- Y2ScAlO6 (P4/mmm), on the lattice of La2ScAlO6: SCAN hole mass (harmonic mean over directions) 1.091 m_e
- Hf2Zr3O10 (R-3m): GGA-PBE hole mass (harmonic mean over directions) 0.718 m_e
- cubic SrHfO3 (Pm-3m), at 2 GPa: GGA-PBE (remark: doubtful) hole mass (harmonic mean over directions) 1.253 m_e
- β-tridymite SiO2 (P6_3/mmc, no. 194): GGA-PBEsol (remark: doubtful) hole mass (harmonic mean over directions) 1.456 m_e